Calculated properties

At the r²SCAN+U level, Li2LaNpF8 [I-4, no. 82] shows a sizes of spin moments (with spin-orbit coupling, Np) of 3.38 μB and a net spin moment (with spin-orbit coupling) of 3.88 μB per formula unit. According to r²SCAN+U+rVV10, Sr2CuO2IBr [I4mm, no. 107] has a sizes of spin moments (with spin-orbit coupling, Cu) of 0.58 μB. At the DFT-r2SCAN level, Rh3Pd2Pt3 [C2/m] shows a sizes of spin moments (with spin-orbit coupling, Pd) of 0.12 μB, a sizes of spin moments (with spin-orbit coupling, Pt) of 0.11 μB and a net spin moment (with spin-orbit coupling) of 1.31 μB per formula unit. According to r²SCAN+rVV10, BaIn2PaCl8 [Pmmm, no. 47] has a sizes of spin moments (with spin-orbit coupling, Pa) of 0.84 μB.